Calculated properties

TiNb2MoSi8 (space group C222, no. 21); rev-vdW-DF2; D(E) averaged from about 0.4 eV below to about 0.4 eV above EF 0.365 states/eV per atom
SnSi2Ge3 (space group P3m1), (11-20) surface, 8.2 Å film, hydrogen-capped; DFT (LDA); CBM depth below vacuum 3.38 eV
AgCuGa2O4(11-20) surface (space group P-6m2, no. 187), slab thickness = 6.0 Å; SCAN (remark: doubtful: it includes the strain energy of another functional's geometry); specific surface energy 1.10 J/m²
ordered In0.5Al0.5Sb(11-20) surface (space group P3m1, no. 156), slab thickness = 8.9 Å; DFT-PBEsol; ionisation energy 4.92 eV
Hf4ZnSn(010) surface (space group C2/m, no. 12), slab thickness = 3.6 Å; DFT-PBEsol; workfunction 3.67 eV
Ta2Mo2O11 (space group R-3m, no. 166), two-dimensional (2D) nanosheet, number of layers: 1; PBE+D3(BJ); cleaving energy 0.47 J/m²
ordered Sc0.5Al0.5N(11-20) surface (space group P3m1, no. 156), slab thickness = 10.0 Å; DFT-PBE; specific surface energy 1.37 J/m²
ZnAs(001) surface (space group Pbca, no. 61), slab thickness = 7.6 Å; PBE+D3 (remark: doubtful: it includes the strain energy of another functional's geometry); specific surface energy 0.67 J/m²